DFT results

Mg2Pd4Sn3, (001) film, about 9 Å thick ({0001} on the underlying hexagonal axes), with Si for the outermost Sn | HSE12s (remark: doubtful) | E<sub>vac</sub> − E<sub>F</sub> 5.02 eV
(101)-oriented tetragonal Ni<sub>5</sub>Sc<sub>4</sub>Zr surface [#123], slab thickness = 12.2 Å | DFT (r2SCAN) | E<sub>vac</sub> − E<sub>F</sub> 3.73 eV
(10-10)-oriented hexagonal Ga<sub>3</sub>Mg<sub>2</sub>Pd surface [#194], slab thickness = 4.5 Å | GAM | E<sub>vac</sub> − E<sub>F</sub> 3.74 eV
(010)-oriented monoclinic Ni<sub>3</sub>Sb<sub>2</sub>Sn<sub>2</sub> surface [#8], slab thickness = 4.0 Å | DFT (PBEsol) | E<sub>vac</sub> − E<sub>F</sub> 4.53 eV